First-principles data

1. trigonal Li2BaSrSb2 (lithium barium strontium antimonide) (P-3m1), (11-20) surface plane, 9.7 Å thick: r2SCAN+D3(BJ)-ATM E_vac − E_VBM 3.46 eV